Calculated properties

amorphous InGaZnO4 cooled from the melt at 3 K/ps, O atom (neighbours In at 2.16 Å (which has 6 O), In at 2.18 Å (6 O), In at 2.19 Å (6 O); 3.76 Å from the defect) at an O vacancy (charge 0; the missing O was bonded to 2 Ga and 1 Zn; nearest metals Zn at 1.4 Å, Ga at 1.6 Å, Ga at 2.6 Å, Ga at 3.2 Å and Zn at 3.5 Å), 1 eV broadening, energy scale calibrated to ZnO's measured peak by r2SCAN with half a core hole (remark: not checked against measurements; a learned potential made the glass) => maximum cross-section σ_max of the 1st of 3 O K-edge absorption peaks 1.21 Mb, O K-edge XAS peak cross-section (peak 2 of 3) 0.92 Mb, O K-edge absorption cross section at the 3rd of 3 peaks 0.82 Mb